Computed values

| compound | system | functional | remark | C_Q (e²qQ/h) of ²H [MHz] | quadrupolar asymmetry parameter η_Q |
|---|---|---|---|---|---|
| amorphous ternary oxide containing gallium and zinc in a mole ratio of 5 to 1 | H atom (neighbours Ga at 1.56 Å (which has 3 O); nearest O at 2.36 and 2.68 Å) at an O vacancy with one H 3.9 Å away (charge +1; as H on metal; the missing O was bonded to 3 Ga; the metals nearest to the vacant site are Ga at 1.8 Å, Ga at 2.1 Å, Ga at 2.4 Å, Ga at 2.9 Å and Ga at 3.2 Å) | HSE06 on r2SCAN geometries | such values missed their lab check, which had only other elements; a learned potential made the glass | 0.074 | 0.07 |
| amorphous In-Ga-Zn oxide (In:Ga:Zn = 2:3:1) | H atom (of a hydroxyl; nearest O at 0.974 and 2.18 Å; its O has Ga at 1.97 Å (which has 5 O), Ga at 1.97 Å (5 O)) at interstitial H (charge +1; as a hydroxyl; nearest metals Ga at 2.4 Å, Ga at 2.5 Å, Ga at 2.9 Å, Ga at 2.9 Å and In at 3.4 Å) | LAK on r2SCAN geometries | such values missed their lab check, which had only other elements; a learned potential made the glass | 0.272 | 0.04 |
| amorphous In-Ga-Zn-O (In:Ga:Zn = 1:3:2) | H atom (neighbours Ga at 1.88 Å (which has 5 O), In at 1.89 Å (5 O), Zn at 1.96 Å (4 O); nearest O at 2.33 and 2.44 Å) at interstitial H (charge -1; as H on metal; nearest metals In at 1.9 Å, Ga at 1.9 Å, Zn at 2.0 Å, Ga at 3.1 Å and Ga at 3.3 Å) | r2SCAN | such values missed their lab check, which had only other elements; a learned potential made the glass; usually not the lowest form at this charge | -0.040 | 0.69 |
| amorphous ternary oxide containing indium and gallium in a mole ratio of 1 to 2 | H atom (neighbours Ga at 1.63 Å (which has 4 O), Ga at 1.78 Å (4 O); nearest O at 2.32 and 2.35 Å) at interstitial H (charge -1; as H on metal; nearest metals Ga at 1.6 Å, Ga at 1.8 Å, Ga at 2.9 Å, Ga at 3.1 Å and In at 3.2 Å) | HSE06 on r2SCAN geometries | such values missed their lab check, which had only other elements; a learned potential made the glass; usually not the lowest form at this charge; includes a lasting rearrangement of the glass | 0.094 | 0.08 |
| amorphous Ga-Zn oxide (Ga:Zn = 1:1) | H atom (of a hydroxyl; nearest O at 0.992 and 1.64 Å; its O has Zn at 1.99 Å (which has 4 O), Zn at 2.01 Å (4 O), Zn at 2.18 Å (3 O)) at interstitial H (charge -1; as a hydroxyl; nearest metals Zn at 2.3 Å, Zn at 2.5 Å, Zn at 2.6 Å, Zn at 2.6 Å and Ga at 2.8 Å) | HSE06 on r2SCAN geometries | such values missed their lab check, which had only other elements; a learned potential made the glass; metals trap two of the electrons | 0.210 | 0.07 |
| amorphous ternary oxide containing indium and zinc in a mole ratio of 1 to 3 | H atom (neighbours Zn at 1.62 Å (which has 3 O), Zn at 1.66 Å (3 O), Zn at 2.02 Å (4 O); nearest O at 2.37 and 2.42 Å) at interstitial H (charge -1; as H on metal; nearest metals Zn at 1.6 Å, Zn at 1.7 Å, Zn at 2.0 Å, Zn at 2.6 Å and Zn at 3.4 Å) | LAK on r2SCAN geometries | such values missed their lab check, which had only other elements; a learned potential made the glass; usually not the lowest form at this charge; the sign means little, as η is near 1 | 0.059 | 0.95 |
| amorphous ternary oxide containing gallium and zinc in a mole ratio of 1 to 5 | H atom (of a hydroxyl; nearest O at 0.966 and 2.21 Å; its O has Zn at 1.99 Å (which has 4 O), Zn at 1.99 Å (4 O), Zn at 2.03 Å (4 O)) at an O vacancy holding two H (charge +2; as one H on metal and a hydroxyl; the missing O was bonded to 2 Ga and 1 Zn; nearest metals Ga at 1.7 Å, Zn at 2.0 Å, Ga at 2.9 Å, Zn at 3.0 Å and Ga at 3.3 Å) | HSE06 on r2SCAN geometries | such values missed their lab check, which had only other elements; a learned potential made the glass | 0.301 | 0.02 |
| amorphous In-Ga-Zn-O (In:Ga:Zn = 1:1:4) | H atom (neighbours Zn at 1.63 Å (which has 3 O), Ga at 1.85 Å (4 O); nearest O at 2.50 and 2.60 Å) at an O vacancy with one H 3.8 Å away (charge -1; as H on metal; the missing O was bonded to 1 In, 1 Ga and 2 Zn; the metals nearest to the vacant site are Zn at 1.6 Å, In at 1.6 Å, Zn at 2.1 Å, Zn at 2.4 Å and Ga at 2.9 Å) | HSE06 on r2SCAN geometries | such values missed their lab check, which had only other elements; a learned potential made the glass; it may ionize in a larger cell; metals trap two of the electrons, and in HSE06 such forms are almost never as stable as charge +1 | 0.051 | 0.68 |
| amorphous ternary oxide containing indium and gallium in a mole ratio of 1 to 5 | H atom (neighbours Ga at 1.67 Å (which has 4 O), Ga at 1.90 Å (4 O); nearest O at 2.28 and 2.36 Å) at an O vacancy holding two H (charge 0; as two H on metals; the missing O was bonded to 3 Ga; nearest metals Ga at 2.0 Å, Ga at 2.1 Å, Ga at 2.5 Å, Ga at 3.4 Å and In at 3.5 Å) | r2SCAN | such values missed their lab check, which had only other elements; a learned potential made the glass | 0.047 | 0.62 |
| amorphous ternary oxide containing indium and zinc in a mole ratio of 1 to 2 | H atom (neighbours In at 1.92 Å (which has 5 O), In at 2.04 Å (5 O); nearest O at 2.55 and 2.70 Å) at interstitial H (charge -1; as H on metal; nearest metals In at 1.9 Å, In at 2.0 Å, Zn at 2.8 Å, In at 2.9 Å and Zn at 3.1 Å) | r2SCAN | such values missed their lab check, which had only other elements; a learned potential made the glass; usually not the lowest form at this charge; the sign means little, as η is near 1 | -0.028 | 0.95 |
| amorphous In-Ga-Zn-O (In:Ga:Zn = 1:2:1) | H atom (neighbours Ga at 1.54 Å (which has 3 O), Zn at 2.20 Å (4 O); nearest O at 2.65 and 2.67 Å) at an O vacancy holding two H (charge 0; as two H on metals; the missing O was bonded to 2 Ga and 1 Zn; nearest metals Ga at 1.7 Å, Zn at 2.6 Å, Ga at 2.6 Å, Ga at 3.1 Å and Ga at 3.1 Å) | r2SCAN | such values missed their lab check, which had only other elements; a learned potential made the glass; includes a lasting rearrangement of the glass | 0.086 | 0.06 |
| amorphous In-Ga-Zn-O (In:Ga:Zn = 3:1:2) | H atom (of a hydroxyl; nearest O at 0.973 and 1.85 Å; its O has Ga at 1.89 Å (which has 5 O), In at 2.27 Å (5 O)) at interstitial H (charge -1; as a hydroxyl; nearest metals Ga at 2.4 Å, Ga at 2.5 Å, In at 2.6 Å, In at 2.7 Å and Zn at 3.2 Å) | HSE06 on r2SCAN geometries | such values missed their lab check, which had only other elements; a learned potential made the glass; it may ionize in a larger cell; metals trap two of the electrons, and in HSE06 such forms are almost never as stable as charge +1 | 0.262 | 0.09 |
| amorphous In-Ga-Zn-O (In:Ga:Zn = 2:1:3) | H atom (of a hydroxyl; nearest O at 0.995 and 1.77 Å; its O has Zn at 2.00 Å (which has 4 O), Zn at 2.04 Å (4 O), In at 2.46 Å (6 O)) at interstitial H (charge +1; as a hydroxyl; nearest metals Zn at 2.5 Å, Zn at 2.5 Å, Zn at 2.6 Å, In at 2.7 Å and In at 3.2 Å) | HSE06 on r2SCAN geometries | such values missed their lab check, which had only other elements; a learned potential made the glass; includes a lasting rearrangement of the glass | 0.208 | 0.01 |
| amorphous In-Ga-Zn-O (In:Ga:Zn = 1:4:1) | H atom (neighbours Ga at 1.68 Å (which has 4 O), Zn at 1.86 Å (4 O); nearest O at 2.44 and 2.47 Å) at interstitial H (charge -1; as H on metal; nearest metals Ga at 1.7 Å, Zn at 1.9 Å, Zn at 2.6 Å, Ga at 3.1 Å and Ga at 3.3 Å) | r2SCAN | such values missed their lab check, which had only other elements; a learned potential made the glass; usually not the lowest form at this charge | 0.041 | 0.54 |
| amorphous ternary oxide containing indium and zinc in a mole ratio of 1 to 1 | H atom (neighbours In at 1.93 Å (which has 5 O), In at 1.96 Å (5 O); nearest O at 2.72 and 2.72 Å) at an O vacancy holding one H (charge +1; as H on metal; the missing O was bonded to 3 In; nearest metals In at 1.9 Å, In at 2.3 Å, In at 2.6 Å, Zn at 3.3 Å and Zn at 3.3 Å) | r2SCAN | such values missed their lab check, which had only other elements; a learned potential made the glass; includes a lasting rearrangement of the glass | 0.059 | 0.05 |
| amorphous ternary oxide containing gallium and zinc in a mole ratio of 1 to 2 | H atom (neighbours Zn at 1.53 Å (which has 2 O); nearest O at 2.73 and 3.01 Å) at an O vacancy with one H 2.4 Å away (charge -1; as H on metal; the missing O was bonded to 1 Ga and 3 Zn; the metals nearest to the vacant site are Zn at 1.6 Å, Ga at 1.8 Å, Zn at 2.0 Å, Zn at 2.5 Å and Zn at 3.5 Å) | r2SCAN | such values missed their lab check, which had only other elements; a learned potential made the glass; metals trap two of the electrons, and in HSE06 such forms are almost never as stable as charge +1 | 0.076 | 0.03 |
| amorphous ternary oxide containing indium and zinc in a mole ratio of 2 to 1 | H atom (neighbours Zn at 1.64 Å (which has 4 O); nearest O at 2.69 and 2.83 Å) at interstitial H (charge -1; as H on metal; nearest metals Zn at 1.6 Å, Zn at 2.4 Å, In at 2.7 Å, In at 3.3 Å and In at 3.4 Å) | r2SCAN | such values missed their lab check, which had only other elements; a learned potential made the glass; usually not the lowest form at this charge | 0.053 | 0.14 |
| amorphous In-Ga-Zn-O (In:Ga:Zn = 1:3:6) | H atom (of a hydroxyl; nearest O at 0.971 and 2.50 Å; its O has Zn at 1.99 Å (which has 4 O), Zn at 2.01 Å (4 O), Zn at 2.04 Å (4 O)) at interstitial H (charge +1; as a hydroxyl; nearest metals Zn at 2.5 Å, Zn at 2.5 Å, Zn at 2.6 Å, Ga at 3.1 Å and In at 3.6 Å) | r2SCAN | such values missed their lab check, which had only other elements; a learned potential made the glass; includes a lasting rearrangement of the glass | 0.283 | 0.03 |
| amorphous InGaZnO4 with a low mass density of 5.53 g cm⁻³ | H atom (neighbours Zn at 1.59 Å (which has 3 O); nearest O at 2.62 and 2.79 Å; H at 1.83 Å) at two interstitial H from a split H2 (charge 0; as one H on metal and a hydroxyl; the metals nearest to either H are Zn at 1.6 Å, Ga at 2.4 Å, Zn at 2.5 Å, Ga at 2.6 Å and Zn at 2.7 Å) | HSE06 on r2SCAN geometries | such values missed their lab check, which had only other elements; a learned potential made the glass | 0.061 | 0.14 |
| amorphous ternary oxide containing indium and gallium in a mole ratio of 3 to 1 | H atom (neighbours In at 1.84 Å (which has 4 O), In at 1.93 Å (5 O); nearest O at 2.56 and 2.65 Å; H at 2.06 Å) at an O vacancy holding two H (charge 0; as two H on metals; the missing O was bonded to 4 In; nearest metals In at 2.2 Å, In at 2.2 Å, In at 2.2 Å, In at 2.4 Å and In at 3.7 Å) | LAK on r2SCAN geometries | such values missed their lab check, which had only other elements; a learned potential made the glass | 0.069 | 0.14 |
| amorphous In-Ga-Zn-O (In:Ga:Zn = 2:1:2) | H atom (of a hydroxyl; nearest O at 0.987 and 1.78 Å; its O has Zn at 1.94 Å (which has 4 O), In at 2.06 Å (5 O)) at interstitial H (charge +1; as a hydroxyl; nearest metals Zn at 2.5 Å, In at 2.7 Å, Zn at 2.7 Å, In at 2.8 Å and In at 3.5 Å) | r2SCAN | such values missed their lab check, which had only other elements; a learned potential made the glass; includes a lasting rearrangement of the glass | 0.225 | 0.09 |
| amorphous ternary oxide containing indium and zinc in a mole ratio of 1 to 5 | H atom (neighbours Zn at 1.61 Å (which has 3 O), Zn at 1.66 Å (3 O); nearest O at 2.27 and 2.67 Å) at interstitial H (charge -1; as H on metal; nearest metals Zn at 1.6 Å, Zn at 1.7 Å, Zn at 2.4 Å, Zn at 2.5 Å and In at 3.1 Å) | HSE06 on r2SCAN geometries | such values missed their lab check, which had only other elements; a learned potential made the glass; usually not the lowest form at this charge | 0.074 | 0.49 |
| amorphous ternary oxide containing indium and zinc in a mole ratio of 5 to 1 | H atom (neighbours Zn at 1.74 Å (which has 3 O), In at 2.17 Å (4 O), In at 2.36 Å (5 O); nearest O at 2.69 and 2.69 Å) at interstitial H (charge -1; as H on metal; nearest metals Zn at 1.7 Å, In at 2.2 Å, In at 2.4 Å, Zn at 3.1 Å and In at 3.1 Å) | LAK on r2SCAN geometries | such values missed their lab check, which had only other elements; a learned potential made the glass; usually not the lowest form at this charge; includes a lasting rearrangement of the glass | 0.029 | 0.57 |
| amorphous ternary oxide containing indium and gallium in a mole ratio of 1 to 1 | H atom (neighbours In at 1.82 Å (which has 5 O), In at 2.44 Å (5 O); nearest O at 2.49 and 2.55 Å) at an O vacancy holding one H (charge -1; as H on metal; the missing O was bonded to 3 In and 1 Ga; nearest metals In at 1.6 Å, Ga at 1.7 Å, In at 2.4 Å, In at 2.4 Å and Ga at 3.6 Å) | r2SCAN | such values missed their lab check, which had only other elements; a learned potential made the glass; metals trap two of the electrons, and in HSE06 such forms are almost never as stable as charge +1 | 0.045 | 0.18 |